Simulation summary

With HSE06 with spin-orbit coupling, we obtain for MgSnTe2 (space group P4/mmm, #123) a HSE06+SOC band gap of 0.00 eV and a signed inversion gap at the HSE06 level (positive if normal, negative if inverted) of -0.39 eV. With HSE06 with spin-orbit coupling, we obtain for WO2I2 (space group I4/mmm, #139) a HSE06+SOC band gap of 0.00 eV, a signed inversion gap at the HSE06 level (positive if normal, negative if inverted) of -0.45 eV and a HSE06 topologically non-trivial gap of 0.00 eV. Calculations on BaSeO3 (space group Pm-3m, #221) with HSE06 with spin-orbit coupling yield a HSE06+SOC band gap of 0.25 eV, a signed inversion gap at the HSE06 level (positive if normal, negative if inverted) of -2.18 eV and a HSE06 topologically non-trivial gap of 0.25 eV. With HSE06 with spin-orbit coupling, we obtain for Bi2Sb2Te3 (space group R-3m) a HSE06+SOC band gap of 0.00 eV, a signed inversion gap at the HSE06 level (positive if normal, negative if inverted) of -1.25 eV and a HSE06 topologically non-trivial gap of 0.00 eV. With HSE06 with spin-orbit coupling, we obtain for BiBr (space group P63/mmc, #194) a HSE06+SOC band gap of 0.91 eV. Calculations on CsHgSb (space group P-6m2, #187) with HSE06 with spin-orbit coupling yield a HSE06+SOC band gap of 0.35 eV and a HSE06 topologically non-trivial gap of 0.00 eV. Calculations on CuW2N3 (space group P63/mmc, #194) with HSE06 with spin-orbit coupling yield a HSE06+SOC band gap of 0.00 eV. With HSE06 with spin-orbit coupling, we obtain for KHgBi (space group P3m1, #156) a HSE06+SOC band gap of 0.72 eV.